Simulation summary

## MnP-type nickel monosilicide(100) surface, 7.7 Å thick film
DFT-LDA results
remark: doubtful: it includes the strain energy of another functional's geometry
surface energy per unit area: 2.56 J/m2

## Ru (space group Fm-3m), (001) surface, 3.8 Å film
PET-OMAD-S (machine-learned potential) results
surface energy per unit area: 3.05 J/m2

## ScVC2 (space group R-3m), (11-20) surface, 7.7 Å film
DFT (PBE) results
surface energy per unit area: 2.53 J/m2

## tetragonal Ti2HfCN2(110) surface (space group I4/mmm), 6.6 Å thick film
DFT (PBEsol) results
surface energy per unit area: 1.43 J/m2

## stishovite (SiO2) (space group P42/mnm), (100) surface, 10.6 Å film
BKS (force field) results
surface energy per unit area: 3.04 J/m2
experiment: SiO2 (amorphous): mean surface energy 0.259 J/m² (296 K, heat of solution)

## orthorhombic PdNiGe2(110) surface (space group Pmm2), 4.8 Å thick film
DFT (PBE) results
surface energy per unit area: 0.63 J/m2

## rhombohedral CdSnSeTe(11-20) surface (space group R3m), 8.5 Å thick film
DFT (PBEsol) results
surface energy per unit area: 0.30 J/m2

## monoclinic Ir2Al9(001) surface (space group P21/c), 13.1 Å thick film
RPBE results
remark: doubtful: it includes the strain energy of another functional's geometry
surface energy per unit area: 1.55 J/m2

## hexagonal zinc telluride (ZnTe) (space group P63mc), (10-10) face, 7.4 Å thick film
DFT (PBEsol) results
surface energy per unit area: 0.37 J/m2
experiment: ZnTe (F-43m): surface energy 0.56 J/m² ((110) face, fracture energy, fracture experiments)

## rock-salt lead(II) sulfide(001) surface (space group Fm-3m), 11.7 Å thick film
PET-MAD-S 1.6 (machine-learned potential) results
surface energy per unit area: 0.16 J/m2

## monoclinic Ti2Si3Ge(100) surface (space group C2), 4.2 Å thick film
PET-OMat-S (machine-learned potential) results
surface energy per unit area: 1.41 J/m2

## rhombohedral gallium(III) nitride (GaN) (space group R-3m), (11-20) face, 9.4 Å thick film
DFT (PBEsol) results
surface energy per unit area: 1.69 J/m2

## rhombohedral Al2PAs(11-20) surface (space group R3m), 7.9 Å thick film
SevenNet-0 (machine-learned potential) results
surface energy per unit area: 0.69 J/m2

## hexagonal TaNbC2(11-20) surface (space group P-6m2), 9.2 Å thick film
DFT (PBE) results
remark: doubtful: it includes the strain energy of another functional's geometry
surface energy per unit area: 2.24 J/m2

## cubic TaNb(110) surface (space group Pm-3m), 9.3 Å thick film
WC results
remark: doubtful: it includes the strain energy of another functional's geometry
surface energy per unit area: 2.40 J/m2

## orthorhombic Cu2GaAlO4(001) surface (space group Pnnm), 4.4 Å thick film
DFT (PBE) results
remark: doubtful: it includes the strain energy of another functional's geometry
surface energy per unit area: 1.15 J/m2

## CoPt (space group C2/m), (001) surface, 8.8 Å film
DFT (PBEsol) results
surface energy per unit area: 2.36 J/m2

## C54 titanium digermanide(100) surface (space group Fddd), 3.8 Å thick film
PET-MAD-S 1.6 (machine-learned potential) results
surface energy per unit area: 1.43 J/m2

## rhombohedral PtTe(10-11) surface (space group R-3m), 13.5 Å thick film
PET-MAD-S 1.6 (machine-learned potential) results
surface energy per unit area: 0.80 J/m2

## NbW2SiGe5 (space group Cm), (010) surface, 7.0 Å film
DFT (PBE) results
remark: doubtful: it includes the strain energy of another functional's geometry
surface energy per unit area: 1.72 J/m2

## rhombohedral K4NaCl5(11-20) surface (space group R-3m), 8.8 Å thick film
WC results
surface energy per unit area: 0.31 J/m2

## tetragonal HfZr2N3(110) surface (space group I4/mmm), 4.6 Å thick film
PET-OMAD-S (machine-learned potential) results
surface energy per unit area: 1.46 J/m2

## rhombohedral Li2HCl(10-10) surface (space group R-3m), 5.8 Å thick film
r2SCAN meta-GGA results
surface energy per unit area: 0.19 J/m2

## α-cristobalite-like carbon dioxide(100) surface (space group P41212), 6.1 Å thick film
MACE-MPA-0 (machine-learned potential) results
surface energy per unit area: -0.64 J/m2